r²SCAN gives In2Ga4P3Sb3 [P3m1] (on the lattice of In2Ga4P3As3) a mean distance to the nearest neighbour of 2.406 Å and a mean distance from the Sb site to its 4 nearest neighbours of 2.559 Å.